{"compound": "ionizing collision of an electron with a free SrF₂ molecule producing SrF + F⁺ + 2e", "method": "ωB97M-V//ωB97X-D3(BJ)", "remark": "not checked against measurements", "thermodynamic energy threshold E_thr at 0 K [eV]": 23.37}
{"compound": "polar dissociation of an isolated ZrFCl molecule to ZrCl⁺ and F⁻ by electron impact", "method": "ωB97M-V//ωB97X-D3(BJ)", "remark": "not checked against measurements", "thermodynamic energy threshold E_thr at 0 K [eV]": 10.02}
{"compound": "gas-phase dissociative ionization e⁻ + Au(CNMe) → Au⁺ + CNMe + 2 e⁻", "system": "CNMe: methyl isocyanide", "method": "B2GP-PLYP-D3(BJ)//ωB97X-D3(BJ)", "remark": "not checked against measurements", "thermodynamic energy threshold E_thr at 0 K [eV]": 10.26}
{"compound": "gas-phase dissociative electron attachment e⁻ + AgCl(CNMe) → AgCl⁻ + CNMe", "system": "CNMe: methyl isocyanide", "method": "PBE0-D3(BJ)//ωB97X-D3(BJ)", "remark": "not checked against measurements", "thermodynamic energy threshold E_thr at 0 K [eV]": 0.16}
{"compound": "gas-phase dissociative ionization e⁻ + B(O)Me → BO⁺ + CH3 + 2 e⁻", "method": "ωB97M-V//ωB97X-D3(BJ)", "remark": "not checked against measurements", "thermodynamic energy threshold E_thr at 0 K [eV]": 17.99}
{"compound": "dissociative electron attachment to gas-phase CrO yielding O⁻ and Cr", "method": "PBE0-D3(BJ)//ωB97X-D3(BJ)", "remark": "not checked against measurements", "thermodynamic energy threshold E_thr at 0 K [eV]": 2.76}
{"compound": "the gas-phase dissociative electron attachment e⁻ + ZrCp(NMe2)3 → ZrCp(NMe2)2⁻ + NMe2", "method": "PBE0-D3(BJ)//ωB97X-D3(BJ)", "remark": "not checked against measurements; a ground state's spin is unsure", "thermodynamic energy threshold E_thr at 0 K [eV]": 3.41}
{"compound": "gas-phase ion-pair formation e⁻ + Ru(CO)(NH3) → Ru(NH3)⁻ (as loosely held pieces) + CO⁺ + e⁻", "method": "B2GP-PLYP-D3(BJ)//ωB97X-D3(BJ)", "remark": "not checked against measurements", "thermodynamic energy threshold E_thr at 0 K [eV]": 16.40}
{"compound": "gas-phase dissociative ionization e⁻ + GeMe3(NC4H8) → GeMe3⁺ + NC4H8 + 2 e⁻", "system": "ligand: pyrrolidino", "method": "B2GP-PLYP-D3(BJ)//ωB97X-D3(BJ)", "remark": "not checked against measurements", "thermodynamic energy threshold E_thr at 0 K [eV]": 9.54}
{"compound": "the gas-phase dissociative electron attachment e⁻ + Ta(NEt)Cl3 → TaCl3⁻ + NEt", "method": "B2GP-PLYP-D3(BJ)//ωB97X-D3(BJ)", "remark": "not checked against measurements; a ground state's spin is unsure", "thermodynamic energy threshold E_thr at 0 K [eV]": 5.26}
{"compound": "gas-phase dissociative ionization e⁻ + SnMe3(OAc) → SnMe2(OAc) + CH3⁺ + 2 e⁻", "method": "B2GP-PLYP-D3(BJ)//ωB97X-D3(BJ)", "remark": "not checked against measurements", "thermodynamic energy threshold E_thr at 0 K [eV]": 12.70}
{"compound": "Ge⁻ + NH₂ channel in DEA to Ge(NH₂) in the gas phase", "method": "r2SCAN-D4//ωB97X-D3(BJ)", "remark": "not checked against measurements", "thermodynamic energy threshold E_thr at 0 K [eV]": 2.17}